Computed values

LuTi2Ir2 (I4/mmm) by GAM -> mean density of states in a window of roughly ±0.2 eV centred on E<sub>F</sub> 0.917 states/eV per atom
IrNiPd4 (Amm2, orthorhombic), +0.75% biaxial strain in the (001) plane by MACE-MPA-0 (machine-learned potential) -> strain energy per atom 1.365 meV/atom, half-trace of the in-plane stress tensor (compression negative) 1.991 GPa
Pd3Ni4 (Imm2), no spin by GGA-PBEsol -> mean density of states in a window of roughly ±0.4 eV centred on E<sub>F</sub> 2.168 states/eV per atom, total energy relative to the FM-initialised calculation 69.65 meV per Ni atom
CaMg<sub>2</sub>S<sub>3</sub> (#12) by GGA-PBEsol -> polycrystalline transverse sound velocity 4.157 km/s, Debye temperature Θ<sub>D</sub> from the average sound velocity 513.6 K
n = 3 Ruddlesden–Popper Sr<sub>4</sub>Ti<sub>3</sub>O<sub>10</sub>, at p = 6 GPa by rigid-ion Morse (force field) -> V/N 12.3 Å3/atom
LiZrNiIn (P4/nmm) by mTASK -> mean density of states in a window of roughly ±0.2 eV centred on E<sub>F</sub> 0.384 states/eV per atom
AgSn<sub>2</sub>InTe<sub>4</sub> (#10), (100)-plane biaxial strain: +1.5% by GGA-PBEsol -> V/N 28.4 Å3/atom
Ba<sub>2</sub>ZnF<sub>6</sub> (#139), (110)-plane biaxial strain: -1% by HSE06 -> theoretical minimum direct band gap 8.050 eV, strain energy per atom 1.044 meV/atom, half-trace of the in-plane stress tensor (compression negative) -0.852 GPa